DFT results

## reaction CH₂* + O* → CH* + OH* on the Mo(111) surface
r2SCAN+rVV10//rev-vdW-DF2 results
remark: the same calculation in rev-vdW-DF2 missed its lab check
E_act vs. separately adsorbed reactants: 0.70 eV

## dissociation of adsorbed SiI₂ into SiI* and I* on Si-terminated NbSi₂(101̄2)
rev-vdW-DF2 results
remark: not checked against measurements; the surface itself rearranges; a pose with a barely broken bond is lower
reaction energy with each species adsorbed separately: -0.95 eV